DFT results

formula; symmetry; case; functional; remark; result
α-cristobalite SiO2(101) with 4.9 single silanols per nm²; -; "loss peak (mostly the O-H stretch of weakly hydrogen-bonded OH bonded to Si; the higher in wavenumber of 2 such) in the infrared difference spectrum (after less before, reacting groups only, field normal to the surface, 20 cm-1 line width) of the step O-HfI3* + H2O → O-HfI2(OH)* + HI (earlier: HfI4 binds at O-H and loses I as HI), 1.6 nm² cell"; r2SCAN+rVV10; "such values missed their lab check in r2SCAN+rVV10; the product may have lower forms"; harmonic normal-mode frequency 3780 cm-1
bare Co(0001) slab; -; "surface Co atom (bonded to 9 Co, and to Cl of the adsorbate; 0.1 Å above the adsorbate-free surface's top heavy atom; one of 4 alike) beside intact adsorbed MoOCl4, surface concentration Γ = 1.19 nm⁻²"; PBEsol ΔSCF on r2SCAN+rVV10 geometries; "its lab check passed, but had no case like this; its calibration, in a metal, may not carry over; at best metastable, as a reacted form is lower; about the mean of a spin-split line"; Co 2p3/2 core-level binding energy relative to E_F (calibrated against one experimental peak) 778.13 eV
Rh; Fm-3m; foreign Mo atom on the (111) crystal face, unreconstructed vicinal (332) surface, close-packed B-type steps (triangular microfacet), terrace width 12.3 Å, one Mo atom per 8.0 Å of step length; LDA on rescaled PBEsol geometries; the same calculation in r2SCAN+rVV10 missed its lab check; "energetic preference for the best step site over the best terrace site (positive for accumulation at steps) 0.43 eV; change in step formation energy per unit length when Mo moves from a terrace site to a step site -54 meV/Å; dilute-limit Boltzmann estimate of log10(best step site occupancy/best terrace site occupancy) at 25 °C 7.3; dilute-limit Boltzmann estimate of log10(best step site occupancy/best terrace site occupancy) at 200 °C 4.6; dilute-limit Boltzmann estimate of log10(best step site occupancy/best terrace site occupancy) at 400 °C 3.2"
GaP; F-43m; Si_Ga at the P-core Lomer edge dislocation, Burgers vector 1/2⟨110⟩, line along ⟨110⟩, glide plane (001), core structure: 5/7 ring, one defect per 15.4 Å of line; r2SCAN meta-GGA; the crystal between the cell's cores is strongly sheared; "shortest bond length of Si at the dislocation core in the +1 charge state 2.21 Å; Löwdin charge on Si at the dislocation core in charge state +1 0.49 e; distance from the dislocation core center to the most stable site, q = +1 5.1 Å; percentage excess in Voronoi volume, in the pristine core, at its preferred site in charge state +1 -8.8 %"
rearranged form of bare monoclinic HfO2(001), then modified (added HCl: 8.5 per nm²); -; recoil ejection of HCl from the surface, kick along the outward normal to the group HCl as a whole, which has no covalent bonds to the surface and whose Cl is outermost, 1.06 nm² cell at 0 K; r2SCAN meta-GGA; not checked against measurements; unrelaxed binding energy of HCl (cost of removal as a neutral unit, all atoms fixed) 0.15 eV
amorphous indium gallium oxide with an atomic In:Ga ratio of 2:1; -; "In atom (neighbours O at 2.06, 2.08, 2.08, 2.13 and 2.26 Å; nearest metal In at 3.10 Å; 2.07 Å from the defect) at an O vacancy (charge +2; the missing O was bonded to 2 In and 2 Ga; nearest metals In at 2.1 Å, Ga at 2.2 Å, In at 2.2 Å, Ga at 2.5 Å and Ga at 3.7 Å)"; HSE06 ΔSCF on r2SCAN geometries; "not checked against measurements; a learned potential made the glass; without the cell's charged background, about 0.2 eV higher per unit of positive charge"; In 3d binding energy relative to the average for indium in the defect-free film 0.22 eV
short-circuited metal-insulator-metal stack (metal: Pt(111), insulator: wurtzite Al0.67Sc0.33N(0001)); -; 8 cation planes thick, ordered alloy with zigzag chains of the rarer cation, fcc Pt strained to fit the film, abrupt single-domain model, polarized from bottom to top, with one added N atom in the layer of cation plane 2 from the bottom, one per 55 Å², neutral cell, planes counted from the interface that the polarization points away from; r2SCAN+rVV10; not checked against measurements; "out-of-plane polar cation–anion displacement δ_z in cation plane 1 0.46 Å; out-of-plane polar cation–anion displacement δ_z in cation plane 2 0.68 Å; out-of-plane polar cation–anion displacement δ_z in cation plane 3 0.51 Å; out-of-plane polar cation–anion displacement δ_z in cation plane 4 0.50 Å; out-of-plane polar cation–anion displacement δ_z in cation plane 5 0.50 Å; out-of-plane polar cation–anion displacement δ_z in cation plane 6 0.50 Å"
amorphous In-Ga-Zn oxide (In:Ga:Zn = 3:2:1); -; O atom (bonded to 1 In and 2 Ga at 1.87 to 2.11 Å), defect-free, quenched sample 5; LAK on r2SCAN geometries; "such values missed their lab check; a learned potential made the glass"; electric quadrupole coupling constant C_Q of the O-17 nucleus 5.31 MHz
the intermediate in the aqueous cleavage of the Ti-O bond of Ti(OH)3-OTi(OH)3 (a cluster model of TiO2) by HF; -; "1 further explicit water, etchant at 1 mol/L, a path on which the metal first binds the new group; at this point: with the bond whole and a new group other than water on the metal"; B3LYP-D4/C-PCM; -; "Ti-O bond distance (bond to the leaving group) 1.912 Å; Ti-F bond length (entering group) 1.857 Å; angle θ between the newly formed bond and the bond to the leaving group (LG) 157 °"
Ni-doped Σ7 (111) twist grain boundary in fcc Cu; -; solute coverage 0.86 atoms/nm²; r2SCAN meta-GGA; "this method missed its lab check; the solute's site lies off the boundary plane"; min. E_seg, E(most stable segregation site) − E(most stable site in bulk Cu) 0.02 eV
polar orthorhombic (Pca21) Hf0.5Zr0.5O2 with Gd on 12.5% of the cation sites and compensating vacancies on 3.12% of the O sites; -; (001) film under 0% biaxial strain, one quasirandom Hf14Zr14Gd4O62 supercell, lowest of the unconstrained polarization-reversal paths found, 32 f.u. reversed; DFT-LDA; not checked against measurements; barrier height for polarization switching 70.6 meV per formula unit
intermediate in aqueous H3PO4 cleavage of the Si-N bond of Si(OH)3-NHSiH3, a Si3N4 cluster model; -; "1 further explicit water, etchant at 1 mol/L, associative path; at this point: adduct"; ωB97M-V/SMD//B3LYP-D4; -; "Si(central)–N(leaving) Wiberg index 0.41; central Si atomic charge (IAO) 1.85 e; IAO atomic charge on the departing N atom -0.94 e"